compound & case & method & remark & ⁶⁷Zn C_Q [MHz] \\
\hline
low-density a-InGaZnO4 (ρ = 5.24 g/cm³) & Zn atom (bonded to 4 O at 1.90 to 2.14 Å), quenched, defect-free, sample ID 6 & LAK on r2SCAN geometries & such values missed their lab check; a learned potential made the glass & 31.3 \\